harmonic transition-state theory on rev-vdW-DF2 predicts that dissociation of adsorbed cyclo[C(C(C)(CH₃))CCC(CH)CHCH] into cyclo[C(C(C)(CH₃))CCC(C)CHCH]* and H* on Ru(0001) (remark: this method missed its lab check on barriers) has a log10 of the forward rate constant in s⁻¹ (200 °C) of 8.6, a log10 of the forward rate constant in s⁻¹ (300 °C) of 9.5, a log10 of the forward rate constant in s⁻¹ (400 °C) of 10.1 and a log10 of the backward rate constant in s⁻¹ (300 °C, per site at unit coverages) of 8.0.
harmonic transition-state theory on rev-vdW-DF2 predicts that *H₂O → *OH + *H on the Al/Co-terminated CoAl(110) facet (remark: this method missed its lab check on barriers) has a log10 of the forward rate constant in s⁻¹ (200 °C) of 9.1, a log10 of the forward rate constant in s⁻¹ (300 °C) of 9.6, a log10 of the forward rate constant in s⁻¹ (400 °C) of 10.0, a log10 of the backward rate constant in s⁻¹ (300 °C, per site at unit coverages) of -0.2 and a log10 of the reaction probability per collision from the gas (300 °C) of -1.8.
harmonic transition-state theory on r²SCAN+rVV10//rev-vdW-DF2 gives the reaction Mo((CH3)3CN)(N(CH3)2)* → Mo((CH3)3CN)* + N(CH3)2* on Mo(111) (remark: the same calculation in rev-vdW-DF2 missed its lab check on barriers) a log10 of the forward rate constant in s⁻¹ (200 °C) of 4.3, a log10 of the forward rate constant in s⁻¹ (300 °C) of 5.8, a log10 of the forward rate constant in s⁻¹ (400 °C) of 6.9 and a log10 of the backward rate constant in s⁻¹ (300 °C, per site at unit coverages) of 8.5.
harmonic transition-state theory on RPBE//rev-vdW-DF2 gives the formation of iPr-amd* and SiCl₂* from SiCl₂N(C(CH₃)(NCH(CH₃)₂))(CH(CH₃)₂)* on the CoSi₂(111) surface terminated by Si atoms (iPr-amd: N,N'-diisopropylacetamidinate) a log10 of the forward rate constant in s⁻¹ (200 °C) of -0.3, a log10 of the forward rate constant in s⁻¹ (300 °C) of 1.9, a log10 of the forward rate constant in s⁻¹ (400 °C) of 3.5 and a log10 of the backward rate constant in s⁻¹ (300 °C, per site at unit coverages) of 1.9.